Computed values

DFT-r2SCAN run on an O vacancy holding one H in amorphous In-W-Zn oxide (In:W:Zn = 3:1:2), charge -1, with H bonded to Zn at 1.72 Å, In at 1.89 Å, and 2.60 Å from the nearest O (remark: a learned potential made the glass; this method's wavenumbers just missed their lab check) finished: highest-frequency H vibrational mode (harmonic) = 1250 cm-1, Bader net charge on hydrogen = -0.43 e